Computed values

| Compound | Symmetry | System | Functional | Remark | Result |
|---|---|---|---|---|---|
| TiAs | P-6m2 | (0001) biaxial strain, ε = -2% | LDA | - | density of states within about 0.2 eV of the Fermi level 1.096 states/eV per atom; mean Fermi velocity 2.332 10⁵ m/s; spin polarisation near the Fermi level -15.06 %; largest spin moment on one atom 0.557 μB; energy relative to the unstrained cell 7.019 meV/atom; mean in-plane stress, positive in tension -3.137 GPa |
| ordered ScSb0.2P0.8 | Immm | - | optB86b-vdW | - | density of states within about 0.2 eV of the Fermi level 0.166 states/eV per atom |
| MgZrRu4 | F-43m | - | r²SCAN | - | density of states within about 0.2 eV of the Fermi level 1.070 states/eV per atom |
| InGaPSb | P3m1 | - | MGGAC | - | density of states within about 0.2 eV of the Fermi level 0.062 states/eV per atom |
| Ta5V | Cmmm | - | r²SCAN | - | density of states within about 0.2 eV of the Fermi level 1.374 states/eV per atom |
| rhombohedral Sb | R-3m | [1-100], [0001] shear strain component = +1.12% | r2SCAN+D3(BJ) | - | density of states within about 0.2 eV of the Fermi level 0.053 states/eV per atom |
| ReNiPdSe6 | P312 | - | MGGAC | - | density of states within about 0.2 eV of the Fermi level 0.806 states/eV per atom |
| In2Te | Cmcm | (100) biaxial strain, ε = +1% | GGA-PBEsol | - | density of states within about 0.2 eV of the Fermi level 0.413 states/eV per atom; energy relative to the unstrained cell 0.854 meV/atom; mean in-plane stress, positive in tension 0.535 GPa |
| LaPdSi | I4_1md | uniaxial ε_[110] = +2.25%, ε⊥ = 0 | GGA-PBEsol | - | density of states within about 0.2 eV of the Fermi level 0.637 states/eV per atom; energy relative to the unstrained cell 4.633 meV/atom; uniaxial stress, positive in tension 2.977 GPa |
| La2Pd2Ge | Immm | - | HSE06 | - | density of states within about 0.2 eV of the Fermi level 0.237 states/eV per atom |
| ordered ScSb0.5As0.5 | R-3m | - | GGA-PBEsol | - | density of states within about 0.2 eV of the Fermi level 0.199 states/eV per atom; mean Fermi velocity 6.633 10⁵ m/s; shear modulus (Hill average) 44.46 GPa; Young's modulus (Hill average) 112.9 GPa; elastic constant C11 134.5 GPa; elastic constant C12 45.28 GPa |
| AlB2-type NbB2 | P6/mmm | +1.6% biaxial strain parallel to (10-10), zero out-of-plane strain | PBEsol+SOC | - | density of states within about 0.2 eV of the Fermi level 0.352 states/eV per atom; mean Fermi velocity 7.992 10⁵ m/s; energy relative to the unstrained cell 10.26 meV/atom; mean in-plane stress, positive in tension 10.90 GPa |
| Nb3Ru4Cu | I4/mmm | - | WC | - | density of states within about 0.2 eV of the Fermi level 0.361 states/eV per atom |
| MgZrIrMn | F-43m | - | GGA-PBEsol | - | density of states within about 0.2 eV of the Fermi level 1.156 states/eV per atom; mean Fermi velocity 2.367 10⁵ m/s; spin polarisation near the Fermi level -55.14 %; shear modulus (Hill average) 43.95 GPa; Young's modulus (Hill average) 118.1 GPa; elastic constant C11 146.4 GPa |
| InAu2Sb | Pm | - | WC | - | density of states within about 0.2 eV of the Fermi level 0.404 states/eV per atom; mean Fermi velocity 8.967 10⁵ m/s |
| YCo2Zn | R3m | - | HISS | doubtful: it relaxed to a cell whose proportions differ from the given one's by over 8% | density of states within about 0.2 eV of the Fermi level 0.355 states/eV per atom; spin polarisation near the Fermi level 17.16 %; largest spin moment on one atom 2.010 μB |
| Au3Ag3Sn2 | P-6m2 | - | TM | - | density of states within about 0.2 eV of the Fermi level 0.264 states/eV per atom |
| Pb2Fe2OS2F2 | I4/mmm | (001) biaxial strain, ε = -2% | r2SCAN+rVV10 | doubtful: the run may have ended in a false, metastable or unconverged electronic or spin state | density of states within about 0.2 eV of the Fermi level 0.221 states/eV per atom; spin polarisation near the Fermi level -98.54 % |
| Au2AgSn3In2 | C222 | fixed Au2Ni3AgIn2 cell | HSE06 | - | density of states within about 0.2 eV of the Fermi level 0.302 states/eV per atom |
| Mo4N3 | I4/mmm | - | HSE06 | - | density of states within about 0.2 eV of the Fermi level 0.725 states/eV per atom |
| Ti3Ir2CoAl3 | P-62m | - | BLYP | - | density of states within about 0.2 eV of the Fermi level 0.531 states/eV per atom; spin polarisation near the Fermi level 11.97 %; largest spin moment on one atom 0.457 μB |
| BaCaZn2Sn2 | P-3m1 | - | r²SCAN | doubtful: it relaxed to a cell whose proportions differ from the given one's by over 8% | density of states within about 0.2 eV of the Fermi level 0.146 states/eV per atom |
| Ti3VC2P2 | P3m1 | - | GGA-PBEsol | - | density of states within about 0.2 eV of the Fermi level 0.512 states/eV per atom; shear modulus (Hill average) 121.3 GPa; Young's modulus (Hill average) 305.3 GPa; elastic constant C11 304.3 GPa; elastic constant C12 148.3 GPa; elastic constant C13 154.0 GPa |
| MgHg2SSe2 | Immm | - | mTASK | - | density of states within about 0.2 eV of the Fermi level 0.230 states/eV per atom |